Computed values

Calculations on an antiparallel bilayer of GaSe-type AlS on PtS2 in AbC CbbC stacking (sites lettered from the bottom, anions in capitals, strained to a common lattice) with LDA (remark: not checked against measurements) yield an energy relative to AbC AccA stacking of 68.85 meV per unit cell, a vertical distance between the nearest atomic planes of adjacent layers of 3.677 Å and a potential step ΔV (upper minus lower vacuum) of 73.8 mV.
With LDA, we obtain for a bilayer of GaSe-type Ga2SSe (S-Ga-Ga-Se from the bottom) on SnS2 midway between AbC AccA and AbC BaaB stacking (sites lettered from the bottom, anions in capitals, strained to a common lattice) (remark: not checked against measurements) an energy relative to AbC AccA stacking of 17.60 meV per unit cell, a vertical distance between the nearest atomic planes of adjacent layers of 3.055 Å and a potential step ΔV (upper minus lower vacuum) of 263.9 mV.
Calculations on a bilayer of GaSe-type Ga2SSe (S-Ga-Ga-Se from the bottom) on HfS2 in AbC CbbC stacking (sites lettered from the bottom, anions in capitals, strained to a common lattice) with LDA (remark: not checked against measurements) yield an energy relative to AbC AccA stacking of 59.77 meV per unit cell, a vertical distance between the nearest atomic planes of adjacent layers of 3.527 Å and a potential step ΔV (upper minus lower vacuum) of 383.8 mV.
With HSE06-D3(BJ) on r2SCAN+rVV10 geometries, we obtain for a bilayer of GaSe-type GaInS2 (S-In-Ga-S from the bottom) on PtSe2 midway between AbC AccA and AbC BaaB stacking (sites lettered from the bottom, anions in capitals, strained to a common lattice) (remark: not checked against measurements; sensitive to the layer spacing, which this method didn't relax) an energy relative to AbC AccA stacking of 30.47 meV per unit cell.
With LDA, we obtain for an antiparallel bilayer of GaSe-type AlSe on PtSe2 midway between AbC AccA and AbC BaaB stacking (sites lettered from the bottom, anions in capitals, strained to a common lattice) (remark: not checked against measurements) an energy relative to AbC AccA stacking of 18.88 meV per unit cell, a vertical distance between the nearest atomic planes of adjacent layers of 3.120 Å and a potential step ΔV (upper minus lower vacuum) of 226.4 mV.
With r2SCAN+rVV10, we obtain for a bilayer of GaSe-type GaInSe2 (Se-Ga-In-Se from the bottom) on ZrSe2 midway between AbC AccA and AbC BaaB stacking (sites lettered from the bottom, anions in capitals, strained to a common lattice) (remark: not checked against measurements) an energy relative to AbC AccA stacking of 20.82 meV per unit cell, a vertical distance between the nearest atomic planes of adjacent layers of 3.306 Å and a potential step ΔV (upper minus lower vacuum) of -249.0 mV.